Computed values

gas-phase dissociative electron attachment e⁻ + GeH3(iPr) → GeH3⁻ + iPr
functional: CCSD(T)//ωB97X-D3(BJ)
remark: not checked against measurements
thermochemical threshold E$_{th}$(0 K): 1.47 eV

gas-phase dissociative ionization e⁻ + HfEtCl2 → HfEtCl⁺ (rearranged) + Cl + 2 e⁻
functional: ωB97M-V//ωB97X-D3(BJ)
remark: not checked against measurements
thermochemical threshold E$_{th}$(0 K): 11.81 eV

the gas-phase dissociative ionization e⁻ + Hacnac → CH3NHC(CH3)CHCO⁺ + CH3 + 2 e⁻, parent molecule: 4-methylamino-3-penten-2-one
functional: r2SCAN-D4//ωB97X-D3(BJ)
thermochemical threshold E$_{th}$(0 K): 8.93 eV

gas-phase dissociative ionization e⁻ + SiH2(NMe2)2 → SiH(NMe2)2 + H⁺ + 2 e⁻
functional: CCSD(T)//ωB97X-D3(BJ)
remark: not checked against measurements
thermochemical threshold E$_{th}$(0 K): 17.53 eV

electron-induced cleavage of a free Mo(NH$_{2}$)$_{2}$ molecule into neutral Mo(NH$_{2}$), the NH$_{2}$⁺ fragment ion and 2 outgoing electrons
functional: ωB97M-V//ωB97X-D3(BJ)
remark: not checked against measurements; a structure keeps a stray imaginary mode
thermochemical threshold E$_{th}$(0 K): 14.70 eV

fragmentation of a free FeI molecule into the Fe⁻ anion and atomic iodine upon electron capture
functional: CCSD(T)//ωB97X-D3(BJ)
remark: not checked against measurements; includes a large, rough spin-orbit shift; a ground state's spin is unsure
thermochemical threshold E$_{th}$(0 K): 2.17 eV

gas-phase dissociative electron attachment e⁻ + Te(vinyl)2 → Te(vinyl) + C2H3⁻
functional: B2GP-PLYP-D3(BJ)//ωB97X-D3(BJ)
remark: not checked against measurements
thermochemical threshold E$_{th}$(0 K): 2.02 eV

the gas-phase dissociative electron attachment e⁻ + C6F14 → CF3CF2CF2CF2CF2CF2⁻ + F, parent molecule: perfluorohexane
functional: PBE0-D3(BJ)//ωB97X-D3(BJ)
remark: not checked against measurements
thermochemical threshold E$_{th}$(0 K): 3.24 eV

gas-phase dissociative electron attachment e⁻ + GaCl2(NEt2) → GaCl2⁻ + NEt2
functional: PBE0-D3(BJ)//ωB97X-D3(BJ)
remark: not checked against measurements
thermochemical threshold E$_{th}$(0 K): 0.00 eV

dissociative electron capture by gaseous GaCl$_{3}$(NH$_{3}$) to give GaCl$_{2}$(NH$_{3}$) + Cl⁻
functional: ωB97M-V//ωB97X-D3(BJ)
remark: not checked against measurements
thermochemical threshold E$_{th}$(0 K): 0.90 eV

Rh(O$_{2}$CH)⁺ + O$_{2}$CH + 2e⁻ channel in electron ionization of gas-phase Rh(O$_{2}$CH)$_{2}$
functional: CCSD(T)//ωB97X-D3(BJ)
remark: not checked against measurements
thermochemical threshold E$_{th}$(0 K): 12.52 eV

the gas-phase dissociative electron attachment e⁻ + Hf(CF3)(OMe)3 → Hf(CF3)(OMe)2 + OCH3⁻
functional: r2SCAN-D4//ωB97X-D3(BJ)
remark: not checked against measurements
thermochemical threshold E$_{th}$(0 K): 3.85 eV